{"formula": "P at the (21-31) TB in hcp Ru", "case": "one solute atom per 0.93 nm²", "xc": "DFT (PBEsol)", "remark": "the same calculation in r2SCAN missed its lab check", "energy change on moving the solute from a substitutional site in bulk Ru to the most stable segregation site [eV]": -2.02}
{"formula": "Cu segregant at the N-terminated Ru(0001)/TiN(111) coincidence interface", "case": "substituting on the most compressed Ru site, one solute atom per 1.01 nm², matched at 16:13 surface cells, rotated by 13.9°, TiN strained by 0.3% and 0.3%", "xc": "r2SCAN meta-GGA", "remark": "not checked against measurements; an idealized interface, with no sites tried inside the TiN", "segregation energy relative to a substitutional site in bulk Ru (negative = favorable segregation) [eV]": -0.59}
{"formula": "Ru(0001)/β-Si3N4(0001) CSL heterointerface containing P", "case": "one solute atom per 1.58 nm², matched at 25:3 surface cells, rotated by 30°, Si3N4 strained by 2.6% and 2.6%", "xc": "RPBE", "remark": "not checked against measurements; an idealized interface, with no sites tried inside the Si3N4", "energy change on moving the solute from a substitutional site in bulk Ru to the most stable segregation site [eV]": -1.84}
{"formula": "Mo at the coincidence interface of Ru(0001) with O-terminated α-quartz SiO2(0001)", "case": "one solute atom per 0.82 nm², matched at 13:4 surface cells, rotated by 13.9°, SiO2 strained by -0.9% and -0.9%", "xc": "DFT (PBEsol)", "remark": "not checked against measurements; an idealized interface, with no sites tried inside the SiO2", "energy change on moving the solute from a substitutional site in bulk Ru to the most stable segregation site [eV]": -1.14}
{"formula": "titanium at the coincidence-lattice interface between Ru(0001) and the N-terminated (000-1) face of wurtzite-structure AlN", "case": "one solute atom per 0.76 nm², matched at 4:3 surface cells, rotated by 30°, AlN strained by 0.5% and 0.5%", "xc": "RPBE", "remark": "not checked against measurements; an idealized interface, with no sites tried inside the AlN", "energy change on moving the solute from a substitutional site in bulk Ru to the most stable segregation site [eV]": -1.60}
{"formula": "manganese at the coincidence-lattice interface between Ru(0001) and the Si-terminated (111) face of cubic 3C-SiC", "case": "substituting on the most compressed Ru site, one solute atom per 0.76 nm², matched at 4:3 surface cells, rotated by 30°, SiC strained by 1.4% and 1.4%", "xc": "r2SCAN meta-GGA", "remark": "not checked against measurements; an idealized interface, with no sites tried inside the SiC", "segregation energy relative to a substitutional site in bulk Ru (negative = favorable segregation) [eV]": -0.02}